DFT results

compound; space group; theory; result
NaAgC₂; P4/mmm, no. 123; r2SCAN; "m_e* in the ab plane 0.45 mₑ; electron effective mass along [001] 0.27 mₑ"
C9H6Cd2Cl3N7; P21; r2SCAN+rVV10; "electron effective mass along the b axis 3.3 mₑ; effective mass of electrons normal to the (100) plane 5.0 mₑ; electron effective mass along [001] 12 mₑ"
Na5TbW4O16; I41/a; r2SCAN; "m_e* in the ab plane 4.2 mₑ; electron effective mass along [001] 8.6 mₑ"
C₆H₅N₂NaO₆; C2, no. 5; r2SCAN+rVV10; "electron effective mass along a direction 8° from [001] 12 mₑ; electron mass in a direction 8° away from the perpendicular to the b–c plane 15 mₑ; electron effective mass along the b axis 34 mₑ"
C₁₃H₁₈ClNO₂S; P-1, no. 2; r2SCAN+rVV10; "electron effective mass m_e* at 8° to [11−1] 7.5 mₑ; electron effective mass m_e* at 31° to [1−11] 17 mₑ"
NaTaSb₂O₈; Cmmm, no. 65; r2SCAN; "electron m* (∥ a) 0.31 mₑ; electron effective mass along [001] 0.35 mₑ; electron effective mass along the b axis 0.51 mₑ"
BaInAlTe₄; P4/nbm, no. 125; r2SCAN+rVV10; "m_e* in the ab plane 0.35 mₑ; electron effective mass along [001] 0.17 mₑ"
C₆H₉N₅O₄; P-1, no. 2; r2SCAN+rVV10; "electron effective mass in a direction tilted 2 degrees from the a axis 2.1 mₑ; effective electron mass at 4° to the b* axis 16 mₑ; m_e* (8° from c*) 47 mₑ"
GeOF₂; C2/m, no. 12; r2SCAN+rVV10; "electron effective mass along the b axis 0.34 mₑ; electron effective mass along a direction 10° from [001] 0.67 mₑ; electron mass in a direction 10° away from the perpendicular to the b–c plane 0.74 mₑ"
K₃Bi₂CrSe₆; C2/m, no. 12; r2SCAN+rVV10; "electron effective mass in a direction tilted 2 degrees from the a axis 1.7 mₑ; electron effective mass along the b axis 2.2 mₑ; m_e* (2° from c*) 19 mₑ"
Mg4Se3S; Pmn21; r2SCAN+rVV10; "electron effective mass along [001] 0.23 mₑ; electron effective mass along the b axis 0.24 mₑ; electron m* (∥ a) 0.24 mₑ"
La₂ScTiS₆; P2₁/c, no. 14; r2SCAN; "m_e* (11° from c*) 1.8 mₑ; electron effective mass along the b axis 3.0 mₑ; electron effective mass in a direction tilted 11 degrees from the a axis 3.9 mₑ"
Na₂CaZnAs₂; Pmc2₁, no. 26; r2SCAN; "electron m* (∥ a) 0.098 mₑ; electron effective mass along [001] 0.11 mₑ; electron effective mass along the b axis 0.14 mₑ"
Ca2Cu2HfS5; C2/m; r2SCAN; "electron effective mass along the b axis 0.27 mₑ; electron effective mass m_e* at 8° to [10−1] 0.46 mₑ; electron effective mass m_e* at 11° to [101] 3.1 mₑ"
RbTl₂IF₂; P2₁/m, no. 11; r2SCAN+rVV10; "electron effective mass along the b axis 0.59 mₑ; electron effective mass m_e* at 17° to [101] 0.89 mₑ; electron effective mass m_e* at 18° to [10−1] 1.1 mₑ"
CsRb₂TcCl₈; P2/m, no. 10; r2SCAN+rVV10; electron m* (∥ a) 0.14 mₑ